Simulation summary

We ran PBEsol on CsRb3OBr2 (Immm, No. 71) (remark: doubtful: the cell and its end members may not have kept one structure) and found that its Rb4OBr2–Cs4OBr2 mixing energy (I4/mmm endmembers as reference) is 18.79 meV atom⁻¹.